Crystal  Symmetry  Theory  Result
CsRbPtC2  P3m1  HSE06  calculated band gap 1.95 eV
Cu8SeO3  F-43m  r2SCAN  volume 15.2 Å³/atom